{"compound": "SrMnSbF", "space_group": "P4/nmm", "method": "DFT-r2SCAN", "nearest neighbours (Sr–F) [Å]": 2.52, "nearest neighbours (Mn–Sb) [Å]": 2.74}
{"compound": "C21H21ClO3Sn", "space_group": "R3", "method": "r2SCAN+rVV10", "nearest neighbours (H–C) [Å]": 1.08, "nearest neighbours (C–O) [Å]": 1.36, "nearest neighbours (C–C) [Å]": 1.38, "nearest neighbours (Sn–C) [Å]": 2.13, "nearest neighbours (Sn–Cl) [Å]": 2.37}
{"compound": "BeAgCsCl4", "space_group": "No. 11", "method": "r2SCAN+rVV10", "nearest neighbours (Be–Cl) [Å]": 2.00, "nearest neighbours (Ag–Cl) [Å]": 2.55, "nearest neighbours (Cs–Cl) [Å]": 3.35}
{"compound": "Ti4Ru5Sn", "space_group": "P4/mmm", "method": "DFT-r2SCAN", "nearest neighbours (Ti–Ru) [Å]": 2.65, "nearest neighbours (Ru–Sn) [Å]": 2.75}